First-principles data

[r²SCAN] a-InGaZnO4 (cooling rate 3 K/ps), O atom (bonded to 3 Ga; 3.74 Å from the defect) at interstitial H (charge -1; as a hydroxyl; nearest metals Ga at 2.4 Å, In at 2.4 Å, Zn at 2.4 Å, In at 2.7 Å and Ga at 3.4 Å) (remark: such values missed their lab check; a learned potential made the glass; metals trap two of the electrons, and in HSE06 such forms are almost never as stable as charge +1; includes a lasting rearrangement of the glass): quadrupole coupling C_Q of ¹⁷O = 4.70 MHz, field-gradient asymmetry η = 0.50